{"compound": "SiO2 (amorphous, dried, strained exposed Si, 1.4 free OH/nm²)", "system": "reaction MoO2Cl2 → MoO2Cl2* (in which the surface's O-Si bond parts) at a full inhibitor layer of aniline (bound by aniline → C6H6N* + H*; 1.4 per nm²), surface cell area 1.45 nm², p = 10 Pa", "method": "transition-state theory on rev-vdW-DF2//r2SCAN+rVV10", "remark": "not checked against measurements; one patch of a glass that a learned potential made; the slab has a lower form; with estimated vibrations", "Arrhenius activation energy at 400 °C, relative to the adsorbed state [eV]": 0.71, "lg(k/s⁻¹) for the reaction starting from the adsorbed state, 400 °C": 7.9, "base-10 logarithm of the reverse rate coefficient in s⁻¹ at 400 °C": 5.0, "log10 of the one-way (forward) rate per site in s⁻¹ at 400 °C, with no reverse reaction": -2.5}